First-principles data

According to LAK on r2SCAN geometries, an O atom (bonded to 2 In and 2 Zn; to 2 In and 1 Zn without the defect; 3.79 Å from the defect) at an O vacancy with one H 3.7 Å away (charge -1; as H on metal; the missing O was bonded to 4 Zn; the metals nearest to the vacant site are Zn at 1.3 Å, Zn at 1.7 Å, Zn at 1.7 Å, Zn at 2.8 Å and In at 3.3 Å) in amorphous InZnO_x (In/Zn = 1/3) (remark: such values missed their lab check; a learned potential made the glass; it may ionize in a larger cell; metals trap two of the electrons, and in HSE06 such forms are almost never as stable as charge +1; includes a lasting rearrangement of the glass) has a ¹⁷O QCC (C_Q) of 3.37 MHz.
At the HSE06 on r2SCAN geometries level, an O atom (bonded to 1 In and 2 Zn; to 1 In and 3 Zn without the defect; 3.45 Å from the defect) at an O vacancy with one H 3.9 Å away (charge -1; as H on metal; the missing O was bonded to 2 Ga and 1 Zn; the metals nearest to the vacant site are Zn at 1.2 Å, Ga at 1.8 Å, Ga at 2.2 Å, Zn at 3.1 Å and Zn at 3.6 Å) in amorphous multicomponent oxide with In, Ga and Zn cations in a mole ratio of 1:3:2 (remark: such values missed their lab check; a learned potential made the glass; metals trap two of the electrons, and in HSE06 such forms are almost never as stable as charge +1; includes a lasting rearrangement of the glass) shows a ¹⁷O QCC (C_Q) of -6.01 MHz.
According to HSE06 on r2SCAN geometries, an O atom (bonded to 2 In and 1 Ga; 3.44 Å from the defect) at an O vacancy (charge +2; the missing O was bonded to 3 In and 1 Zn; nearest metals Zn at 2.2 Å, In at 2.4 Å, In at 2.5 Å, In at 2.6 Å and In at 3.0 Å) in amorphous In-Ga-Zn oxide (In:Ga:Zn = 5:1:3) (remark: such values missed their lab check; a learned potential made the glass) has a ¹⁷O QCC (C_Q) of 5.80 MHz.
According to LAK on r2SCAN geometries, an O atom (bonded to 2 In and 1 Ga; 3.58 Å from the defect) at an O vacancy holding one H (charge +1; as H on metal; the missing O was bonded to 4 In; nearest metals In at 1.9 Å, In at 2.3 Å, In at 2.6 Å, In at 2.8 Å and In at 3.3 Å) in amorphous In-Ga oxide (In:Ga = 3:1) (remark: such values missed their lab check; a learned potential made the glass) has a ¹⁷O QCC (C_Q) of 5.14 MHz.
According to LAK on r2SCAN geometries, an O atom (bonded to 3 In; 3.75 Å from the defect) at an O vacancy (charge 0; the missing O was bonded to 2 In and 2 Zn; nearest metals In at 1.6 Å, Zn at 1.9 Å, In at 2.2 Å, Zn at 2.7 Å and In at 3.8 Å) in amorphous InZnO_x (In/Zn = 5/1) (remark: such values missed their lab check; a learned potential made the glass; it may ionize in a larger cell) has a ¹⁷O QCC (C_Q) of 2.69 MHz.
At the LAK on r2SCAN geometries level, an O atom (neighbours Ga at 1.88 Å (which has 4 O), Ga at 2.04 Å (4 O), Ga at 2.04 Å (4 O), In at 2.19 Å (6 O); 2.34 Å from the defect) at interstitial H (charge -1; as H on metal; nearest metals Ga at 1.6 Å, Ga at 1.9 Å, Ga at 2.6 Å, Ga at 2.9 Å and Ga at 3.0 Å) in amorphous InGaO_x (In/Ga = 1/5) (remark: such values missed their lab check; a learned potential made the glass; usually not the lowest form at this charge; the sign means little, as η is near 1) shows a ¹⁷O QCC (C_Q) of -2.22 MHz and a η (EFG) of 0.92.
At the HSE06 on r2SCAN geometries level, an O atom (bonded to 2 In and 2 Zn at 2.01 to 2.20 Å) in amorphous multicomponent oxide with In, Ga and Zn cations in a mole ratio of 1:4:1 (defect-free, quenched sample 8) (remark: such values missed their lab check; a learned potential made the glass) shows a ¹⁷O QCC (C_Q) of 2.21 MHz.
At the HSE06 on r2SCAN geometries level, an O atom (bonded to 2 In and 1 Ga; 2.79 Å from the defect) at an O vacancy holding one H (charge -1; as H on metal; the missing O was bonded to 2 Ga and 1 Zn; nearest metals Ga at 1.5 Å, Ga at 1.5 Å, Zn at 2.0 Å, Zn at 3.8 Å and In at 3.8 Å) in non-crystalline InGaZnO4 (remark: such values missed their lab check; a learned potential made the glass; metals trap two of the electrons, and in HSE06 such forms are almost never as stable as charge +1) shows a ¹⁷O QCC (C_Q) of 4.75 MHz.
According to HSE06 on r2SCAN geometries, an O atom (of a hydroxyl; neighbours Ga at 1.96 Å (which has 4 O), In at 2.17 Å (6 O); H at 0.973 Å; 0.97 Å from the defect) at interstitial H (charge -1; as a hydroxyl; nearest metals Ga at 2.5 Å, In at 2.6 Å, Zn at 2.6 Å, Zn at 3.0 Å and In at 3.1 Å) in amorphous multicomponent oxide with In, Ga and Zn cations in a mole ratio of 3:2:1 (remark: such values missed their lab check; a learned potential made the glass; it may ionize in a larger cell; metals trap two of the electrons, and in HSE06 such forms are almost never as stable as charge +1; includes a lasting rearrangement of the glass) has a ¹⁷O QCC (C_Q) of -6.23 MHz and a η (EFG) of 0.64.
At the LAK on r2SCAN geometries level, an O atom (bonded to 3 Ga; 3.32 Å from the defect) at an O vacancy with one H 3.0 Å away (charge -1; as H on metal; the missing O was bonded to 3 Ga; the metals nearest to the vacant site are Ga at 1.5 Å, Ga at 1.8 Å, Ga at 2.3 Å, Ga at 3.2 Å and Ga at 3.5 Å) in non-crystalline Ga2O3 (remark: such values missed their lab check; a learned potential made the glass; metals trap two of the electrons) shows a ¹⁷O QCC (C_Q) of 5.05 MHz.
At the r²SCAN level, an O atom (bonded to 3 In at 2.14 to 2.26 Å) in amorphous multicomponent oxide with In, Ga and Zn cations in a mole ratio of 10:1:1 (defect-free, quenched sample 5) (remark: such values missed their lab check; a learned potential made the glass) shows a ¹⁷O QCC (C_Q) of 3.53 MHz and a η (EFG) of 0.62.
At the HSE06 on r2SCAN geometries level, an O atom (bonded to 2 In and 1 Ga; 3.46 Å from the defect) at interstitial H (charge +1; as a hydroxyl; nearest metals Zn at 2.5 Å, Ga at 2.6 Å, In at 2.6 Å, In at 2.7 Å and In at 2.7 Å) in amorphous multicomponent oxide with In, Ga and Zn cations in a mole ratio of 2:3:1 (remark: such values missed their lab check; a learned potential made the glass) shows a ¹⁷O QCC (C_Q) of 6.65 MHz.
At the LAK on r2SCAN geometries level, an O atom (neighbours Ga at 1.86 Å (which has 4 O), In at 2.12 Å (6 O), In at 2.14 Å (5 O); 2.58 Å from the defect) at interstitial H (charge -1; as H on metal; nearest metals In at 1.8 Å, In at 1.8 Å, Ga at 3.0 Å, Ga at 3.1 Å and In at 3.3 Å) in amorphous InGaO_x (In/Ga = 2/1) (remark: such values missed their lab check; a learned potential made the glass; usually not the lowest form at this charge) shows a ¹⁷O QCC (C_Q) of 4.04 MHz and a η (EFG) of 0.10.
According to HSE06 on r2SCAN geometries, an O atom (bonded to 1 Ga and 3 Zn at 1.85 to 2.12 Å) in amorphous GaZnO_x (Ga/Zn = 1/1) (defect-free, quenched sample 7) (remark: such values missed their lab check; a learned potential made the glass) has a ¹⁷O QCC (C_Q) of 3.10 MHz.
At the LAK on r2SCAN geometries level, an O atom (bonded to 1 In, 1 Ga and 2 Zn; to 1 In, 1 Ga and 1 Zn without the defect; 2.81 Å from the defect) at an O vacancy holding one H (charge -1; as H on metal; the missing O was bonded to 2 In, 1 Ga and 1 Zn; nearest metals In at 1.8 Å, In at 2.2 Å, Ga at 2.4 Å, Zn at 2.8 Å and Zn at 3.4 Å) in amorphous multicomponent oxide with In, Ga and Zn cations in a mole ratio of 2:1:3 (remark: such values missed their lab check; a learned potential made the glass; it may ionize in a larger cell; metals trap two of the electrons, and in HSE06 such forms are almost never as stable as charge +1; includes a lasting rearrangement of the glass) shows a ¹⁷O QCC (C_Q) of 3.74 MHz.
At the HSE06 on r2SCAN geometries level, an O atom (bonded to 3 In and 1 Zn at 2.07 to 2.22 Å) in amorphous multicomponent oxide with In, Ga and Zn cations in a mole ratio of 2:1:2 (defect-free, quenched sample 7) (remark: such values missed their lab check; a learned potential made the glass) shows a ¹⁷O QCC (C_Q) of -2.00 MHz.
At the r²SCAN level, an O atom (bonded to 3 In and 1 Zn; 2.73 Å from the defect) at an O vacancy holding two H (charge +2; as one H on metal and a hydroxyl; the missing O was bonded to 2 In and 2 Zn; nearest metals Zn at 2.2 Å, In at 2.2 Å, Zn at 2.3 Å, In at 2.6 Å and In at 2.9 Å) in amorphous InZnO_x (In/Zn = 2/1) (remark: such values missed their lab check; a learned potential made the glass; includes a lasting rearrangement of the glass) shows a ¹⁷O QCC (C_Q) of 1.59 MHz and a η (EFG) of 0.72.
According to r²SCAN, an O atom (bonded to 2 In and 1 Ga; 3.80 Å from the defect) at an O vacancy with one H 3.9 Å away (charge -1; as H on metal; the missing O was bonded to 2 In and 1 Zn; the metals nearest to the vacant site are Ga at 1.1 Å, Zn at 1.8 Å, Zn at 2.0 Å, In at 3.3 Å and Zn at 3.4 Å) in amorphous multicomponent oxide with In, Ga and Zn cations in a mole ratio of 3:1:1 (remark: such values missed their lab check; a learned potential made the glass; it may ionize in a larger cell; metals trap two of the electrons, and in HSE06 such forms are almost never as stable as charge +1) has a ¹⁷O QCC (C_Q) of 2.92 MHz and a η (EFG) of 0.60.
According to r²SCAN, an O atom (neighbours Zn at 2.03 Å (which has 5 O), In at 2.05 Å (4 O), In at 2.11 Å (4 O); 2.75 Å from the defect) at an O vacancy holding two H (charge 0; as two H on metals; the missing O was bonded to 4 In; nearest metals In at 2.1 Å, In at 2.2 Å, In at 2.3 Å, In at 2.4 Å and Ga at 3.2 Å) in amorphous multicomponent oxide with In, Ga and Zn cations in a mole ratio of 4:1:1 (remark: such values missed their lab check; a learned potential made the glass) has a ¹⁷O QCC (C_Q) of 5.83 MHz and a η (EFG) of 0.33.
According to r²SCAN, an O atom (bonded to 4 In; 3.44 Å from the defect) at an O vacancy (charge 0; the missing O was bonded to 3 In; nearest metals In at 1.8 Å, In at 2.0 Å, In at 2.6 Å, In at 3.5 Å and In at 3.8 Å) in non-crystalline In2O3 (remark: such values missed their lab check; a learned potential made the glass; the structure isn't a minimum in HSE06) has a ¹⁷O QCC (C_Q) of -2.05 MHz and a η (EFG) of 0.76.
According to r²SCAN, an O atom (bonded to 1 In, 1 Ga and 2 Zn; to 1 Ga and 3 Zn without the defect; 2.77 Å from the defect) at interstitial H (charge -1; as H on metal; nearest metals Zn at 1.6 Å, Zn at 1.7 Å, Ga at 3.0 Å, Ga at 3.1 Å and Zn at 3.6 Å) in amorphous multicomponent oxide with In, Ga and Zn cations in a mole ratio of 1:1:4 (remark: such values missed their lab check; a learned potential made the glass; usually not the lowest form at this charge) has a ¹⁷O QCC (C_Q) of -3.24 MHz and a η (EFG) of 0.73.
According to r²SCAN, an O atom (neighbours Ga at 1.84 Å (which has 4 O), Ga at 1.89 Å (4 O), Ga at 1.92 Å (4 O); 2.33 Å from the defect) at an O vacancy (charge +2; the missing O was bonded to 3 Ga; nearest metals Ga at 1.9 Å, Ga at 2.2 Å, Ga at 2.3 Å, Ga at 3.0 Å and Ga at 3.5 Å) in amorphous GaZnO_x (Ga/Zn = 5/1) (remark: such values missed their lab check; a learned potential made the glass) has a ¹⁷O QCC (C_Q) of 6.39 MHz and a η (EFG) of 0.54.
At the r²SCAN level, an O atom (of a hydroxyl; neighbours Ga at 1.94 Å (which has 4 O), In at 2.13 Å (6 O); H at 0.984 Å; 0.98 Å from the defect) at interstitial H (charge -1; as a hydroxyl; nearest metals Ga at 2.5 Å, In at 2.6 Å, Ga at 2.8 Å, In at 2.9 Å and Ga at 2.9 Å) in amorphous InGaO_x (In/Ga = 1/2) (remark: such values missed their lab check; a learned potential made the glass; metals trap two of the electrons, and in HSE06 such forms are almost never as stable as charge +1; includes a lasting rearrangement of the glass) shows a ¹⁷O QCC (C_Q) of 6.89 MHz and a η (EFG) of 0.55.
At the r²SCAN level, an O atom (bonded to 1 In, 1 Ga and 2 Zn; 2.51 Å from the defect) at an O vacancy holding one H (charge -1; as H on metal; the missing O was bonded to 1 In, 1 Ga and 2 Zn; nearest metals Zn at 1.6 Å, Zn at 1.8 Å, Ga at 2.2 Å, In at 2.3 Å and Zn at 2.6 Å) in amorphous In-Ga-Zn oxide (In:Ga:Zn = 1:3:6) (remark: such values missed their lab check; a learned potential made the glass; it may ionize in a larger cell; metals trap two of the electrons, and in HSE06 such forms are almost never as stable as charge +1) shows a ¹⁷O QCC (C_Q) of 2.83 MHz and a η (EFG) of 0.54.
According to r²SCAN, an O atom (bonded to 1 In, 1 Ga and 2 Zn; 2.90 Å from the defect) at interstitial H (charge -1; as H on metal; nearest metals In at 1.8 Å, In at 1.9 Å, Zn at 2.7 Å, Zn at 3.0 Å and In at 3.2 Å) in amorphous In-Ga-Zn oxide (In:Ga:Zn = 2:1:1) (remark: such values missed their lab check; a learned potential made the glass; usually not the lowest form at this charge) has a ¹⁷O QCC (C_Q) of 3.64 MHz and a η (EFG) of 0.56.
At the LAK on r2SCAN geometries level, an O atom (bonded to 3 In and 1 Ga; 3.95 Å from the defect) at an O vacancy (charge +2; the missing O was bonded to 3 In; nearest metals In at 2.7 Å, In at 2.7 Å, Ga at 2.8 Å, In at 2.9 Å and In at 3.2 Å) in amorphous InGaO_x (In/Ga = 1/1) (remark: such values missed their lab check; a learned potential made the glass; the sign means little, as η is near 1) shows a ¹⁷O QCC (C_Q) of -1.70 MHz.
According to LAK on r2SCAN geometries, an O atom (bonded to 1 In and 2 Zn; 2.28 Å from the defect) at an O vacancy (charge +2; the missing O was bonded to 2 In and 2 Zn; nearest metals Zn at 2.3 Å, In at 2.3 Å, In at 2.4 Å, Zn at 2.9 Å and Zn at 3.2 Å) in amorphous multicomponent oxide with In, Ga and Zn cations in a mole ratio of 1:1:2 (remark: such values missed their lab check; a learned potential made the glass; includes a lasting rearrangement of the glass) has a ¹⁷O QCC (C_Q) of 3.06 MHz.
At the r²SCAN level, an O atom (of a hydroxyl; neighbours Zn at 2.05 Å (which has 4 O), In at 2.14 Å (5 O); H at 0.965 Å; 0.97 Å from the defect) at interstitial H (charge -1; as a hydroxyl; nearest metals Zn at 2.7 Å, In at 2.7 Å, Zn at 2.8 Å, Zn at 3.1 Å and Zn at 3.1 Å) in amorphous InZnO_x (In/Zn = 1/2) (remark: such values missed their lab check; a learned potential made the glass; it may ionize in a larger cell; metals trap two of the electrons, and in HSE06 such forms are almost never as stable as charge +1; includes a lasting rearrangement of the glass) shows a ¹⁷O QCC (C_Q) of -6.97 MHz and a η (EFG) of 0.85.
At the LAK on r2SCAN geometries level, an O atom (bonded to 2 Ga and 1 Zn; 2.87 Å from the defect) at interstitial H (charge -1; as a hydroxyl; nearest metals Zn at 2.5 Å, Ga at 2.5 Å, Zn at 2.6 Å, Zn at 2.7 Å and Zn at 3.0 Å) in amorphous GaZnO_x (Ga/Zn = 1/2) (remark: such values missed their lab check; a learned potential made the glass; metals trap two of the electrons, and in HSE06 such forms are almost never as stable as charge +1; includes a lasting rearrangement of the glass) shows a ¹⁷O QCC (C_Q) of 4.85 MHz.
According to LAK on r2SCAN geometries, an O atom (bonded to 2 Ga and 1 Zn; 3.49 Å from the defect) at an O vacancy (charge +2; the missing O was bonded to 3 Ga; nearest metals Ga at 2.7 Å, Ga at 2.7 Å, Ga at 3.3 Å, Zn at 3.3 Å and Ga at 3.3 Å) in amorphous GaZnO_x (Ga/Zn = 2/1) (remark: such values missed their lab check; a learned potential made the glass; the sign means little, as η is near 1) has a ¹⁷O QCC (C_Q) of -4.62 MHz.
According to LAK on r2SCAN geometries, an O atom (bonded to 1 In, 1 Ga and 1 Zn; 2.85 Å from the defect) at an O vacancy (charge 0; the missing O was bonded to 1 In, 1 Ga and 2 Zn; nearest metals Ga at 1.5 Å, Zn at 1.7 Å, Zn at 2.1 Å, In at 2.4 Å and Zn at 3.4 Å) in amorphous multicomponent oxide with In, Ga and Zn cations in a mole ratio of 4:2:3 (remark: such values missed their lab check; a learned potential made the glass) has a ¹⁷O QCC (C_Q) of 5.28 MHz.